DFT (r2SCAN) predicts that yttrium trifluoride (Pm-3m) has an elastic constant (C11) of 208 GPa, an elastic constant (C12) of 12.5 GPa and an elastic constant (C44) of 9.7 GPa.
DFT (r2SCAN) predicts that La5Sn3Cl (P63/mcm) has an absorption of a small sphere in water (400 to 700 nm) of 17 μm²/μm³ and an absorption of a small sphere in water (700 to 1350 nm) of 5.8 μm²/μm³.
DFT (r2SCAN) gives the Ni-Pt-Zn compound Ni2Pt3Zn4 (C2/m) an elastic constant (C44) of 77.3 GPa, an elastic constant (C55) of 45.0 GPa, an elastic constant (C66) of 73.3 GPa, an elastic constant (C15) of 18.5 GPa, an elastic constant (C25) of -1.9 GPa and an elastic constant (C35) of -24.2 GPa.
hybrid DFT (HSE06) gives S1 Te1 Zr1 (Pm) a calculated band gap of 0.00 eV.